DFT results

low-density amorphous InGaZnO4 (4.75 g/cm³), In atom (bonded to 6 O; 4.00 Å from the defect) at an O vacancy holding one H (charge -1; as H on metal; the missing O was bonded to 1 In, 1 Ga and 2 Zn; nearest metals Zn at 1.7 Å, Ga at 2.0 Å, Zn at 2.3 Å, In at 2.5 Å and Zn at 3.2 Å) by DFT-r2SCAN (remark: not checked against measurements; a learned potential made the glass; it may ionize in a larger cell; metals trap two of the electrons, and in HSE06 such forms are almost never as stable as charge +1; without the cell's charged background, about 0.2 eV higher per unit of positive charge; with the core hole its sign may differ) → In 1s XPS binding energy shift (initial-state approximation) referenced to the mean of all In sites in the defect-free film 0.12 eV, initial-state In 1s core-level binding energy shift relative to the same atom in the defect-free structure -0.08 eV